Computed values

formula, symmetry, case, theory, remark, surface energy [J/m²]
Fe2Pt2PdNi, Cm, "(010) surface plane, slab thickness = 5.7 Å", PBEsol, -, 2.4
PtCu2, P-3m1, "(11-20) surface plane, slab thickness = 6.7 Å", PBEsol, -, 2.1
BaCoTaO5, C2/c, "(010) surface plane, slab thickness = 9.5 Å", vdW-DF-C09, doubtful: it includes the strain energy of another functional's geometry, 1.7
Pd4Ni2Ge2Si, Amm2, "(010) surface plane, slab thickness = 16.3 Å", HSE06, doubtful: it includes the strain energy of another functional's geometry, 1.7
HfVGe, P4/nmm, "(100) surface plane, slab thickness = 3.7 Å", vdW-DF3-opt1, doubtful: it includes the strain energy of another functional's geometry, 2.5
Fe4Co3PtNi2, P4mm, "(110) surface plane, slab thickness = 8.0 Å", WC, doubtful: it includes the strain energy of another functional's geometry, 2.5
ZrAgAl, P63/mmc, "(11-20) surface plane, slab thickness = 6.8 Å", r2SCAN+rVV10, doubtful: it includes the strain energy of another functional's geometry, 1.8
FePdAl2, P4/mmm, "(110) surface plane, slab thickness = 4.1 Å", BEEF-vdW, doubtful: it includes the strain energy of another functional's geometry, 1.7
RbAg2Cl3, Immm, "(010) surface plane, slab thickness = 8.2 Å", HSE06, -, 0.1
Fe2PtNi, I4/mmm, "(100) surface plane, slab thickness = 7.3 Å", PBEsol, -, 2.7
CdHg2Se2Te, Cmc21, "(110) surface plane, slab thickness = 19.8 Å", PBEsol+D3(BJ), doubtful: it includes the strain energy of another functional's geometry, 0.4
TiVO4, Pmma, "(110) surface, 5.3 Å film", r2SCAN, -, 1.0
SrCuSF, P4/nmm, "(100) surface, 13.6 Å film", PET-MAD-S 1.6 (machine-learned potential), -, 0.7
CsCl-type LaAg, Pm-3m, "(110) surface plane, slab thickness = 8.0 Å", r2SCAN, -, 0.8
RbSbO2, C2/c, "(001) surface plane, slab thickness = 4.7 Å", HSE06, -, 0.2
CsInBr3, P-1, "(010) surface plane, slab thickness = 7.5 Å", PET-OMAD-S (machine-learned potential), -, 0.1